DFT-LDA predicts that Cl2 Co2 S5 Sr3 (space group I4/mmm) (remark: doubtful: it includes the strain energy of another functional's geometry) has a heat of formation of -1.52 eV atom⁻¹. GGA-PBE gives Cd2 O4 Sn1 Zn1 (space group P3m1) (remark: doubtful: it includes the strain energy of another functional's geometry) a heat of formation of -0.94 eV atom⁻¹. SevenNet-l3i5 (machine-learned potential) gives N2 Sr1 Ti1 (space group P-6m2) a heat of formation of -0.43 eV atom⁻¹. LAK gives ordered Zr0.5Ti0.5TaSi2 (space group Pmm2) (remark: doubtful: it includes the strain energy of another functional's geometry) a heat of formation of -0.25 eV atom⁻¹. r2SCAN meta-GGA predicts that ordered In0.25Ga0.75Sb (space group Amm2) has a heat of formation of -0.22 eV atom⁻¹. MACE-MPA-0 (machine-learned potential) gives Cu2ScAlO4 (space group P-3m1) a heat of formation of -2.29 eV atom⁻¹. GGA-PBE gives Fe1 Ni1 Si3 Tm1 (space group I4/mmm) a heat of formation of -0.62 eV atom⁻¹. Experiment gives B1 N1 (phase not stated) a formation enthalpy of -60.7 kcal/mol (powder, 298 K, combustion calorimetry). optB88-vdW gives B1 N1 (space group P-6m2) a heat of formation of 0.96 eV atom⁻¹. revTPSS predicts that C4 Pb5 Si3 (space group Pm) (remark: doubtful: it includes the strain energy of another functional's geometry) has a heat of formation of 0.85 eV atom⁻¹. MACE-MPA-0 (machine-learned potential) gives Ag1 Li1 O1 (space group R3m) a heat of formation of -0.90 eV atom⁻¹. GGA-PBE gives Co7 Mo3 Nb2 W1 (space group R3m) (remark: doubtful) a heat of formation of -0.08 eV atom⁻¹. DFT-LDA gives Al1 As2 In2 Sb1 (space group Imm2) a heat of formation of -0.20 eV atom⁻¹. r2SCAN meta-GGA gives Mo1 N3 Nb2 (space group C2/m) a heat of formation of -0.89 eV atom⁻¹. SevenNet-0 (machine-learned potential) predicts that VW2MoS8 (space group P-6m2) (remark: doubtful: it includes the strain energy of another functional's geometry) has a heat of formation of -0.86 eV atom⁻¹. GGA-PBE predicts that YIn2GaN4 (space group I4/mmm) (remark: doubtful: it includes the strain energy of another functional's geometry) has a heat of formation of -0.20 eV atom⁻¹. PET-MAD-S 1.6 (machine-learned potential) gives C3 N5 Nb8 (space group Pmmm) a heat of formation of -1.00 eV atom⁻¹. MACE-MPA-0 (machine-learned potential) predicts that FeNiB2 (space group I-4m2) has a heat of formation of -0.29 eV atom⁻¹. r2SCAN meta-GGA gives Al1 Cu1 Ta2 (space group Pmmm) a heat of formation of -0.09 eV atom⁻¹. DFT-LDA predicts that Mo2 S8 V1 W1 (space group Pmm2) has a heat of formation of -1.08 eV atom⁻¹. GGA-PBEsol predicts that Au1 H2 K1 O2 (space group Pm) has a heat of formation of -0.79 eV atom⁻¹. GGA-PBE predicts that Pb2 Se3 Sn1 (space group P-3m1) has a heat of formation of -0.52 eV atom⁻¹. DFT-LDA gives ordered Cd0.5Zn0.5Se (space group P3m1) (remark: doubtful: it includes the strain energy of another functional's geometry) a heat of formation of -0.52 eV atom⁻¹. GGA-PBE gives CrFeZnIn (space group P4mm) a heat of formation of 0.29 eV atom⁻¹. rev-vdW-DF2 gives Nb1 S5 Se3 W3 (space group P3m1) a heat of formation of -0.86 eV atom⁻¹. GGA-PBE predicts that Ba2 Nb3 O9 Sr1 (space group P-3m1) has a heat of formation of -2.85 eV atom⁻¹. rVV10 predicts that Ge1 Pb1 Se3 (space group P3m1) has a heat of formation of -0.21 eV atom⁻¹. GGA-PBEsol predicts that Ru1 Si2 V1 Zr1 (space group I-4m2) has a heat of formation of -0.64 eV atom⁻¹. GGA-PBE gives C1 N4 V2 Zr3 (space group R-3m) (remark: doubtful: it includes the strain energy of another functional's geometry) a heat of formation of -1.27 eV atom⁻¹. In the lab, AlSb (sphalerite, F-43m) shows a formation enthalpy of -12.44 kcal/mol (298 K, extrapolated from 800 K with constant ΔCp, solid-electrolyte emf). TPSS predicts that NaCl-type AlSb has a heat of formation of 0.06 eV atom⁻¹. PET-MAD-S 1.6 (machine-learned potential) gives C6 Hf1 Nb1 W4 (space group P3m1) a heat of formation of -0.16 eV atom⁻¹. LAK predicts that Cl2 Hf1 P2 Pt1 (space group P2/m) (remark: doubtful: it includes the strain energy of another functional's geometry) has a heat of formation of -0.61 eV atom⁻¹. GGA-PBEsol gives Hf1 O6 S2 Sn1 Zr2 (space group Fmm2) a heat of formation of -2.52 eV atom⁻¹.